rev-vdW-DF2 gives Rh(acac)(CO)2 adsorbed on Rh(111) precovered with 5.1 H per nm² (1.57 nm² cell, acac: acetylacetonate) a nearest-neighbour distance from adsorbate Rh to surface Rh of 2.53 Å, a shortest interfacial C–Rh bond, adsorbate C to surface Rh of 1.94 Å, a longest C-C bond length in the adsorbate of 1.50 Å, a maximum Rh-O bond length within the adsorbate of 2.13 Å, a maximum C-O bond length within the adsorbate of 1.27 Å and a maximum Rh-C bond length within the adsorbate of 2.04 Å.